{"compound": "amorphous gallium-zinc oxide (2:1 Ga:Zn)", "system": "O atom (neighbours Zn at 1.86 Å (which has 3 O), Zn at 1.90 Å (4 O), Zn at 1.91 Å (4 O); 2.55 Å from the defect) at interstitial H (charge 0; as H on metal; nearest metals Zn at 1.7 Å, Zn at 2.8 Å, Ga at 3.2 Å, Ga at 3.3 Å and Ga at 3.4 Å)", "method": "LAK on r2SCAN geometries", "remark": "a learned potential made the glass; this form is never the stable one in HSE06", "¹⁷O isotropic hyperfine coupling constant [MHz]": -41.0, "¹⁷O hyperfine coupling A_xx (smallest-magnitude principal value) [MHz]": -7.0, "principal ¹⁷O hyperfine coupling constant of intermediate magnitude [MHz]": -7.0, "largest-magnitude principal component of the oxygen-17 hyperfine interaction [MHz]": -109}
{"compound": "amorphous In-Ga oxide (In:Ga = 1:5)", "system": "O atom (neighbours Ga at 1.87 Å (which has 3 O), Ga at 1.92 Å (4 O), In at 2.19 Å (5 O); 2.37 Å from the defect) at an O vacancy (charge +1; the missing O was bonded to 1 In and 3 Ga; nearest metals Ga at 1.9 Å, Ga at 2.2 Å, Ga at 2.3 Å, In at 2.5 Å and Ga at 3.4 Å)", "method": "LAK on r2SCAN geometries", "remark": "not checked against measurements; a learned potential made the glass; this form is never the stable one in HSE06", "¹⁷O isotropic hyperfine coupling constant [MHz]": -80.0, "¹⁷O hyperfine coupling A_xx (smallest-magnitude principal value) [MHz]": -71.0, "principal ¹⁷O hyperfine coupling constant of intermediate magnitude [MHz]": -71.0, "largest-magnitude principal component of the oxygen-17 hyperfine interaction [MHz]": -98.0}
{"compound": "InGaZnO4 in a low-density amorphous state at 4.75 g/cm³", "system": "O atom (neighbours In at 2.07 Å (which has 5 O), In at 2.15 Å (6 O), In at 2.17 Å (4 O), In at 2.27 Å (6 O); 2.79 Å from the defect) at an O vacancy (charge +1; the missing O was bonded to 3 In; nearest metals In at 2.0 Å, In at 2.2 Å, In at 2.3 Å, Ga at 3.3 Å and Ga at 3.7 Å)", "method": "HSE06 on r2SCAN geometries", "remark": "not checked against measurements; a learned potential made the glass; this form is never the stable one in HSE06", "¹⁷O isotropic hyperfine coupling constant [MHz]": -90.0, "¹⁷O hyperfine coupling A_xx (smallest-magnitude principal value) [MHz]": -73.0, "principal ¹⁷O hyperfine coupling constant of intermediate magnitude [MHz]": -74.0, "largest-magnitude principal component of the oxygen-17 hyperfine interaction [MHz]": -123}
{"compound": "amorphous In-Ga oxide (In:Ga = 3:1)", "system": "O atom (neighbours In at 2.11 Å (which has 5 O), In at 2.17 Å (5 O), In at 2.28 Å (5 O), In at 2.33 Å (5 O); 2.75 Å from the defect) at an O vacancy (charge +1; the missing O was bonded to 4 In; nearest metals In at 2.0 Å, In at 2.2 Å, In at 2.3 Å, In at 3.0 Å and Ga at 3.2 Å)", "method": "LAK on r2SCAN geometries", "remark": "not checked against measurements; a learned potential made the glass; it may ionize in a larger cell; this form is never the stable one in HSE06", "¹⁷O isotropic hyperfine coupling constant [MHz]": -71.2, "¹⁷O hyperfine coupling A_xx (smallest-magnitude principal value) [MHz]": -62.0, "principal ¹⁷O hyperfine coupling constant of intermediate magnitude [MHz]": -62.2, "largest-magnitude principal component of the oxygen-17 hyperfine interaction [MHz]": -89.4}
{"compound": "In-Ga-Zn oxide (amorphous, 1:3:2 metal atomic ratio)", "system": "O atom (neighbours Zn at 1.93 Å (which has 4 O), Zn at 2.05 Å (4 O), In at 2.07 Å (4 O), Zn at 2.39 Å (5 O); 2.74 Å from the defect) at interstitial H (charge 0; as H on metal; nearest metals In at 2.2 Å, Ga at 2.7 Å, Ga at 2.9 Å, Zn at 3.0 Å and Zn at 3.0 Å)", "method": "HSE06 on r2SCAN geometries", "remark": "a learned potential made the glass; this form is never the stable one in HSE06", "¹⁷O isotropic hyperfine coupling constant [MHz]": -6.3, "¹⁷O hyperfine coupling A_xx (smallest-magnitude principal value) [MHz]": 5.7, "principal ¹⁷O hyperfine coupling constant of intermediate magnitude [MHz]": 5.8, "largest-magnitude principal component of the oxygen-17 hyperfine interaction [MHz]": -30.3}
{"compound": "amorphous gallium-zinc oxide (5:1 Ga:Zn)", "system": "O atom (neighbours Ga at 1.84 Å (which has 5 O), Ga at 1.85 Å (3 O), Zn at 2.04 Å (5 O); 3.39 Å from the defect) at an O vacancy holding two H (charge +1; as H2; the missing O was bonded to 3 Ga; nearest metals Ga at 1.7 Å, Ga at 2.6 Å, Ga at 2.8 Å, Ga at 2.9 Å and Ga at 3.4 Å)", "method": "LAK on r2SCAN geometries", "remark": "not checked against measurements; a learned potential made the glass; this form is never the stable one in HSE06", "¹⁷O isotropic hyperfine coupling constant [MHz]": -66.5, "¹⁷O hyperfine coupling A_xx (smallest-magnitude principal value) [MHz]": -53.3, "principal ¹⁷O hyperfine coupling constant of intermediate magnitude [MHz]": -53.5, "largest-magnitude principal component of the oxygen-17 hyperfine interaction [MHz]": -92.8}
{"compound": "In-Ga-Zn oxide (amorphous, 1:1:2 metal atomic ratio)", "system": "O atom (neighbours Zn at 1.85 Å (which has 3 O), Ga at 1.88 Å (4 O), In at 2.27 Å (6 O); 3.18 Å from the defect) at an O vacancy (charge +1; the missing O was bonded to 1 In, 1 Ga and 2 Zn; nearest metals In at 1.6 Å, Zn at 2.3 Å, Zn at 2.5 Å, Ga at 2.7 Å and Zn at 3.5 Å)", "method": "LAK on r2SCAN geometries", "remark": "not checked against measurements; a learned potential made the glass; this form is never the stable one in HSE06", "¹⁷O isotropic hyperfine coupling constant [MHz]": -19.9, "¹⁷O hyperfine coupling A_xx (smallest-magnitude principal value) [MHz]": -6.7, "principal ¹⁷O hyperfine coupling constant of intermediate magnitude [MHz]": -7.1, "largest-magnitude principal component of the oxygen-17 hyperfine interaction [MHz]": -46.0}
{"compound": "amorphous indium-zinc oxide (1:1 In:Zn)", "system": "O atom (neighbours Zn at 1.91 Å (which has 3 O), In at 2.24 Å (6 O), In at 2.26 Å (5 O), In at 2.43 Å (4 O); 2.39 Å from the defect) at an O vacancy (charge +1; the missing O was bonded to 1 In and 2 Zn; nearest metals Zn at 1.8 Å, In at 2.0 Å, Zn at 2.3 Å, Zn at 3.4 Å and Zn at 3.5 Å)", "method": "LAK on r2SCAN geometries", "remark": "not checked against measurements; a learned potential made the glass; this form is never the stable one in HSE06", "¹⁷O isotropic hyperfine coupling constant [MHz]": -51.8, "¹⁷O hyperfine coupling A_xx (smallest-magnitude principal value) [MHz]": -40.9, "principal ¹⁷O hyperfine coupling constant of intermediate magnitude [MHz]": -41.1, "largest-magnitude principal component of the oxygen-17 hyperfine interaction [MHz]": -73.5}